Computed values

Crystal & Space group & System & Functional & Remark & Result \\
\hline
added Ni atom in a-Zn2SiO4 & - & charge +1, Fermi level at mid-gap, mean over cells' lowest sites & r2SCAN meta-GGA & not checked against measurements; a learned potential made the glass & solution energy (against bulk Ni) 0.54 eV; solution energy (against a free Ni atom) -4.05 eV \\
Ta2N & P-31m & tantalum-site lanthanum (LaTa) & optB86b-vdW on r²SCAN geometries & not checked against measurements & solution energy (against bulk La and bulk Ta) 2.87 eV \\
added Sb atom in a-W50Si20N30 & - & relaxed from the largest voids, mean over sites & PBEsol on r²SCAN geometries & not checked against measurements; a learned potential made the glass; an estimate, as the glass settled further at some sites & solution energy (against bulk Sb) 1.04 eV \\
added Sb atom in a-Ta50N32O18 & - & relaxed from the largest voids, mean over sites & RPBE on r²SCAN geometries & not checked against measurements; a learned potential made the glass; the glass settled further at some sites & solution energy (against bulk Sb) 1.58 eV \\
RuSi & Pm-3m & silicon-site gold (AuSi) & PBEsol on r²SCAN geometries & not checked against measurements; may not be converged with the cell's size & solution energy (against bulk Au and bulk Si) 2.82 eV \\
TiSi & Pnma & interstitial Zn & optB86b-vdW on r²SCAN geometries & not checked against measurements & solution energy (against bulk Zn) 3.65 eV \\
WC & P-6m2 & bromine at an interstitial site (Br_i), most stable site, Br taken from Br2 gas & r²SCAN+rVV10 on rescaled r²SCAN geometries & not checked against measurements; the small cell strains the interstitial, raising its energy & solution energy (without zero-point energy) 10.68 eV; solution energy (with zero-point energy from r2SCAN) 10.73 eV \\
Ru2Al3 & I4/mmm & ruthenium-site magnesium (MgRu) & r2SCAN meta-GGA & not checked against measurements & solution energy (against bulk Mg and bulk Ru) 2.06 eV \\
As2Se3 with an amorphous structure & - & one H2O molecule, at one cell's lowest site, centred 3.02 Å from the nearest atom of the undisturbed glass, closest contact H to Se 2.50 Å & PBE0-D3(BJ) on r²SCAN+rVV10 geometries & not checked against measurements; a learned potential made the glass & solution energy (from the free gas, negative if bound) -0.58 eV \\
TiC & Fm-3m & phosphorus trapped by the titanium vacancy, P next to 4 C, host C displaced off the lattice sites, including the vacancy's formation, P taken from P2 gas, removed Ti referred to the pure element & r²SCAN+rVV10 on rescaled r²SCAN geometries & not checked against measurements & solution energy (without zero-point energy) 4.10 eV; solution energy (with zero-point energy from r2SCAN) 4.16 eV \\
an extra Cd atom in porous organosilicate glass (SiCOH) with two methyl groups to three Si & - & charge +2, Fermi level at mid-gap, mean over cells' lowest sites & PBEsol on r²SCAN geometries & not checked against measurements; the glass is a bond-switching model & solution energy (against bulk Cd) 3.84 eV; solution energy (against a free Cd atom) 2.64 eV \\
an extra Mo atom in borophosphosilicate glass with three B and two P to 14 Si & - & charge +1, Fermi level at mid-gap, mean over cells' lowest sites & PBEsol on r²SCAN geometries & not checked against measurements; the glass is a bond-switching model; this method may prefer other sites & solution energy (against bulk Mo) 4.06 eV; solution energy (against a free Mo atom) -3.06 eV \\
hexagonal NbN (niobium nitride) & P-6m2, #187 & silver at the nitrogen position & RPBE on r²SCAN geometries & not checked against measurements & solution energy (against bulk Ag and N2) 10.65 eV \\
MoC & P-6m2 & molybdenum-site beryllium (BeMo) & r2SCAN meta-GGA & not checked against measurements & solution energy (against bulk Be and bulk Mo) 4.21 eV \\
OsAl & Pm-3m & interstitial I, most stable site, I takes a site of Al and pushes that atom out, I next to 8 Os and 7 Al, host Al displaced off the lattice sites, I taken from I2 gas & r2SCAN meta-GGA & not checked against measurements; the lowest interstitial has a host atom off its site, which may take a high barrier to reach; the small cell strains the interstitial, raising its energy & solution energy (without zero-point energy) 10.42 eV; solution energy (with zero-point energy) 10.45 eV \\
added Rh atom in a-MgSiO3 & - & charge +1, Fermi level at mid-gap, mean over cells' lowest sites & HSE06 on r²SCAN geometries & not checked against measurements; a learned potential made the glass; the glass settled further in some cells & solution energy (against a free Rh atom) -2.53 eV \\
one extra Sb atom in carbon-doped silicon oxide (SiCOH) with a 1:3 methyl-to-Si ratio & - & charge -1, Fermi level at mid-gap, mean over cells' lowest sites & PBEsol on r²SCAN geometries & not checked against measurements; the glass is a bond-switching model & solution energy (against bulk Sb) 3.81 eV; solution energy (against a free Sb atom) 0.71 eV \\
an extra Li atom in amorphous Ti38B25N37 & - & relaxed from the largest voids, mean over sites & PBEsol on r²SCAN geometries & not checked against measurements; a learned potential made the glass & solution energy (against bulk Li) -0.95 eV \\
NiAl & Pm-3m & aluminum-site vanadium, rich limits set by the pure elements or spontaneous vacancies, ignoring other compounds & RPBE on r²SCAN geometries & not checked against measurements & solution energy (Ni-rich, V from bulk V) -0.06 eV; solution energy (Al-rich, V from bulk V) 0.98 eV \\
WSi2 & I4/mmm & iridium at an interstitial site (Ir_i) & r2SCAN meta-GGA & not checked against measurements; may not be converged with the cell's size & solution energy (against bulk Ir) 4.49 eV \\
TiB2 & P6/mmm & rhodium at an interstitial site (Rh_i) & PBEsol on r²SCAN geometries & not checked against measurements; may not be converged with the cell's size; it pushes an atom of B off its site & solution energy (against bulk Rh) 9.62 eV \\
Ni3Si & Pm-3m & nickel-site bismuth (BiNi) & RPBE on r²SCAN geometries & not checked against measurements & solution energy (against bulk Bi and bulk Ni) 3.89 eV \\
PtAl2 & Fm-3m & aluminum-site titanium (TiAl), rich limits set by the pure elements or spontaneous vacancies, ignoring other compounds & PBEsol on r²SCAN geometries & not checked against measurements & solution energy (Pt-rich, Ti from bulk Ti) -0.79 eV; solution energy (Al-rich, Ti from bulk Ti) 0.51 eV \\
NiSi2 & Fm-3m & molybdenum at an interstitial site (Mo_i) & r2SCAN meta-GGA & not checked against measurements & solution energy (against bulk Mo) 0.32 eV \\